{"compound": "orthorhombic Al2TiO5 (aluminium titanate)", "space_group": "No. 58", "system": "+2% (010) biaxial strain", "method": "DFT (r2SCAN)", "remark": "doubtful: two programs disagree under PBEsol", "energy relative to the unstrained structure [meV atom⁻¹]": 7.739}
{"compound": "orthorhombic ordered TaCoGe0.5Si0.5", "space_group": "No. 26", "method": "hybrid DFT (HSE06)", "heat of formation [eV atom⁻¹]": -0.46}